Calculated properties

According to r²SCAN, a neutral Na-site vacancy in NaORb (P4/nmm) (24-atom cell, μ_i = μ_i(pure element)) has a formation enthalpy of 2.50 eV.
At the r²SCAN level, a neutral Te vacancy (site 3 of 4) in MgCd6Se3Te4 (R3m) (42-atom cell, from the pure elements) shows a formation enthalpy of 2.77 eV.
At the r²SCAN level, a neutral Si-site vacancy (next to 2 Si) in La₃PtSi₃ (P1̄) (28-atom cell, μ_i = μ_i(pure element)) shows a formation enthalpy of 2.32 eV.
At the GGA-PBEsol level, a neutral Ti vacancy (site 2 of 2) in HfTi2O6 (Cm) (36-atom cell, from the pure elements) (remark: doubtful) shows a formation enthalpy of 15.26 eV.
At the MACE-MPA-0 (machine-learned potential) level, a neutral Bi vacancy in PtAuBi2 (R-3m) (28-atom cell, from the pure elements) shows a formation enthalpy of 0.75 eV.
According to HSE, a neutral Sb vacancy (site 5 of 6) in InAl5Sb6 (Pm) (24-atom cell, from the pure elements) (remark: doubtful: it includes the strain energy of another functional's geometry) has a formation enthalpy of 3.87 eV.
According to r²SCAN, the neutral Si self-interstitial in Se₃SiTe₃Y₈ (R3̄m) (30-atom cell, μ_i = μ_i(pure element)) has a formation enthalpy of -2.77 eV.
At the GGA-PBEsol level, a neutral C-site vacancy in CFe₂Ge₂LaY (Cm) (28-atom cell, μ_i = μ_i(pure element)) shows a formation enthalpy of 2.37 eV.
According to HSE, a neutral B antisite on the Al site (site 1 of 2) in Al₂As₅B₂In (P1) (30-atom cell, μ_i = μ_i(pure element)) (remark: doubtful: it includes the strain energy of another functional's geometry) has a formation enthalpy of 1.81 eV.
According to r²SCAN+SOC, a neutral Ga interstitial in InGa5Sb6 (R3) (24-atom cell, from the pure elements) (remark: doubtful: it includes the strain energy of another functional's geometry) has a formation enthalpy of 1.79 eV.
At the r²SCAN level, the neutral Te self-interstitial in Pb₆S₂SeTe₃ (C2) (36-atom cell, μ_i = μ_i(pure element)) shows a formation enthalpy of 2.10 eV.
According to DFT-LDA, the neutral Ir self-interstitial in InIrMg₂O₆ (R3) (40-atom cell, μ_i = μ_i(pure element)) (remark: not the ground state; doubtful: it includes the strain energy of another functional's geometry) has a formation enthalpy of 1.40 eV.